Calculated properties

1. bixbyite In2O3 (space group Ia-3), nearest-neighbor N_O–Zn_In pair, charge +1, spin 1/2, on the In site with 6 O at a mean 2.19 Å, about C1 symmetry, nucleus: In with 5 O at 2.09 to 2.19 Å, 3.44 Å from the atom with the most spin: DD-PBE0 on HSE06 geometries indium-115 quadrupole coupling constant eQV_zz/h 299 MHz, N↑ − N↓ in the atom's Voronoi cell 0.001 electrons